{"compound": "Ba8PbGeP2", "space_group": "P4/mmm", "system": "2 + 2 superlattice", "method": "r2SCAN+SOC", "density of states within about 0.4 eV of the Fermi level [states/eV per atom]": 0.536}